DFT results

Compound & Space group & System & Functional & Root-mean-square displacement of Ag along one axis at 298 K by r2SCAN [Å] \\
\hline
Ag2CdO4 & I41/amd & - & r2SCAN, harmonic & 0.1009 \\
tetragonal AgLaOS & No. 129 & element: Ag & r2SCAN, harmonic & 0.164 \\